Calculated properties

crystal; space group; system; theory; remark; result; experimental value
InScS3; -; atomically thin sheet; HSE06; -; "calculated largest Eg near the Fermi energy 3.015 eV; calculated energy gap between occupied and unoccupied states 3.015 eV"; -
Al2Ga3ScN6; No. 146; -; r2SCANh; -; "calculated largest Eg near the Fermi energy 3.927 eV; calculated energy gap between occupied and unoccupied states 3.927 eV"; -
VPbAsO6; No. 149; neutral Va_O center, 27-atom cell; r2SCANh; doubtful; calculated largest Eg near the Fermi energy 1.376 eV; -
Hf2Pt2InBi; I-42d; neutral Hf vacancy, 24-atom cell; PBEsol; -; "calculated largest Eg near the Fermi energy 0.666 eV; calculated energy gap between occupied and unoccupied states 0.000 eV"; -
LuO2; No. 12; Se_O center (next to 1 O), 1 in 16; HSE06; -; "calculated largest Eg near the Fermi energy 4.458 eV; calculated energy gap between occupied and unoccupied states 4.458 eV"; -
PuNa3O4; No. 69; -; HISS; -; "calculated largest Eg near the Fermi energy 3.654 eV; calculated energy gap between occupied and unoccupied states 3.654 eV; highest spin magnetic moment among all atomic sites 2.729 μB"; -
Ca2LaNbO6; R3; -; PBEsol; -; "calculated largest Eg near the Fermi energy 3.778 eV; calculated energy gap between occupied and unoccupied states 3.778 eV"; -
Ba7Sb4O; No. 12; neutral V_Ba center (site 4 of 4), 36-atom cell; HSE06; -; "calculated largest Eg near the Fermi energy 0.971 eV; total magnetic moment per cell 2 μB; highest spin magnetic moment among all atomic sites 0.252 μB"; -
scheelite-type HfGeO4; -; Pt_Hf center, 1 in 4; RS-DDH; -; "calculated largest Eg near the Fermi energy 4.144 eV; calculated energy gap between occupied and unoccupied states 4.144 eV"; -
rutile SnO2; No. 136; Co_Sn center, 1 in 8; mBEEF; -; "calculated largest Eg near the Fermi energy 0.483 eV; calculated energy gap between occupied and unoccupied states 0.483 eV"; undoped SnO2 (P42/mnm): band gap 3.6 eV (bulk)
zinc-blende GaN; No. 216; Bi_Ga center, 1 in 27; DD-r2SCANH; doubtful; calculated largest Eg near the Fermi energy 1.508 eV; undoped GaN (zincblende, F-43m): band gap 3.28 eV
AgBSe2; -; neutral V_Ag center in a sheet, 32-atom cell; PBEsol; -; "calculated largest Eg near the Fermi energy 1.472 eV; calculated energy gap between occupied and unoccupied states 0.000 eV"; -
K3TaSe2Po2; Fmm2; -; DSH; -; "calculated largest Eg near the Fermi energy 2.730 eV; calculated energy gap between occupied and unoccupied states 2.730 eV"; -
Al6As5Sb; No. 21; neutral V_As center (site 2 of 3), 24-atom cell; DD-PBE0; -; "calculated largest Eg near the Fermi energy 0.272 eV; calculated energy gap between occupied and unoccupied states 0.000 eV"; -
AgBC4N4; No. 215; -; DD-RSH-CAM; -; "calculated largest Eg near the Fermi energy 9.163 eV; calculated energy gap between occupied and unoccupied states 9.163 eV"; -
In2TeSe; No. 8; Sb_Se center, 1 in 9; HSE06+D3(BJ); -; "calculated largest Eg near the Fermi energy 0.664 eV; calculated energy gap between occupied and unoccupied states 0.000 eV"; -
Ca2NI; P63/mmc; neutral Ca vacancy, 32-atom cell; r2SCAN+D3(BJ); -; "calculated largest Eg near the Fermi energy 2.153 eV; calculated energy gap between occupied and unoccupied states 0.057 eV"; -
In4TlI5; No. 166; -; r2SCAN; -; "calculated largest Eg near the Fermi energy 1.606 eV; calculated energy gap between occupied and unoccupied states 1.606 eV"; -
Sc2Ba2O5; No. 15; -; N12; -; "calculated largest Eg near the Fermi energy 3.509 eV; calculated energy gap between occupied and unoccupied states 3.509 eV"; -
NiO2; -; Cl_O center in a sheet, 1 in 24; HSEsol; doubtful: differences from other cells or methods may come from unequal k-meshes, smearings or other settings; "calculated largest Eg near the Fermi energy 1.378 eV; calculated energy gap between occupied and unoccupied states 1.378 eV; highest spin magnetic moment among all atomic sites 0.792 μB"; -
γ-InSe; R3m; -; LDA; -; "calculated largest Eg near the Fermi energy 0.223 eV; calculated energy gap between occupied and unoccupied states 0.223 eV"; band gap 1.29 eV (γ)
W2InRbO8; No. 164; Ta_W center, 1 in 6; HSE06; -; "calculated largest Eg near the Fermi energy 4.825 eV; calculated energy gap between occupied and unoccupied states 1.520 eV; total magnetic moment per cell 1 μB; highest spin magnetic moment among all atomic sites 0.662 μB"; -
In4P2AsSb; No. 8; -; HSE06; -; "calculated largest Eg near the Fermi energy 0.410 eV; calculated energy gap between occupied and unoccupied states 0.410 eV"; -
hexagonal GaYO3; No. 185; -; HSE12; -; "calculated largest Eg near the Fermi energy 5.290 eV; calculated energy gap between occupied and unoccupied states 5.290 eV"; -